Formula & Case & Functional & Remark & Initial-state chemical shift of the Zn 1s binding energy from its mean in the defect-free film [eV] & Change in the atom's initial-state Zn 1s binding energy on introducing the defect [eV] \\
\hline
a-InGaZnO$_{4}$ & Zn atom (bonded to 4 O; 3.62 Å from the defect) at interstitial H (charge -1; as a hydroxyl; nearest metals Ga at 2.2 Å, Zn at 2.3 Å, Ga at 2.7 Å, Ga at 2.7 Å and In at 3.0 Å) & DFT-r2SCAN & not checked against measurements; a learned potential made the glass; metals trap two of the electrons, and in HSE06 such forms are almost never as stable as charge +1; without the cell's charged background, about 0.2 eV higher per unit of positive charge; with the core hole its sign may differ & -0.33 & -0.01 \\